Computed values

orthorhombic TaTe5 in Cmcm by r²SCAN+rVV10 -> K0 23 GPa
Th2SbP in R-3m by DFT-PBEsol -> K0 101 GPa
tetragonal Sc2MoO6 in P4_2/mnm by DFT-r2SCAN -> K0 196 GPa
cubic LiTiCoSi in F-43m by r²SCAN+rVV10 -> K0 166 GPa
monoclinic K5Bi4 in C2/m by r²SCAN+rVV10 -> K0 15 GPa
Zn2Co3O8 in P63mc by r²SCAN+U -> K0 179 GPa
monoclinic Zr2Fe3Ni4 in C2/m by DFT-r2SCAN -> K0 163 GPa
anti-Ruddlesden-Popper Sr4Sb2O by DFT-r2SCAN -> K0 45 GPa
cubic Sr3CdS4 in P-43m by DFT-r2SCAN -> K0 39 GPa
rhombohedral BaBi3Fe3TiO12 in R3 by DFT-r2SCAN -> K0 105 GPa
orthorhombic Sc3Cu in Pnma by r²SCAN+rVV10 -> K0 65 GPa
tetragonal BeGa2S4 in I-4 by DFT-r2SCAN -> K0 60 GPa
tetragonal Zr2Au3 in P4/nmm by r²SCAN+rVV10 -> K0 158 GPa
cubic RuCuZn2 in Fm-3m by DFT-r2SCAN -> K0 173 GPa
orthorhombic CaRu2GeN in Cmcm by DFT-r2SCAN -> K0 158 GPa
orthorhombic Ba3ZnB5O10(PO4) in Pmn2_1 by r²SCAN+rVV10 -> K0 85 GPa
Ruddlesden-Popper Ca4Mn3O10 by r²SCAN+U -> K0 172 GPa
orthorhombic AgZn2GaO4 in Pmn2_1 by DFT-r2SCAN -> K0 135 GPa
monoclinic W23Rh48Si in Pm by DFT-r2SCAN -> K0 308 GPa
Al2SeS2 in Cc by r²SCAN+rVV10 -> K0 39 GPa
Mg2RhIn5 in Cmcm by DFT-r2SCAN -> K0 58 GPa
cubic Ru2VSi in Fm-3m by DFT-r2SCAN -> K0 274 GPa
Y2Cu2Zn in Immm by r²SCAN+rVV10 -> K0 82 GPa
hexagonal Y10Ge3Si3 in P-62m by DFT-r2SCAN -> K0 75 GPa
monoclinic SrBi2 in P2_1/m by r²SCAN+rVV10 -> K0 33 GPa
HfNb2C3 in P-3m1 by DFT-r2SCAN -> K0 289 GPa
trigonal Mg2Ga2Te2S3 in P-3m1 by r²SCAN+rVV10 -> K0 37 GPa
orthorhombic CaNiSi3 in Cmmm by DFT-r2SCAN -> K0 104 GPa
rhombohedral K3Cu3As2 in R-3m by r²SCAN+rVV10 -> K0 30 GPa
rhombohedral La2CoGaO6 in R-3 by r²SCAN+rVV10 -> K0 202 GPa
HfAl8C7 in R-3m by DFT-r2SCAN -> K0 181 GPa
orthorhombic Ba4Ga3Si in Pmm2 by DFT-r2SCAN -> K0 25 GPa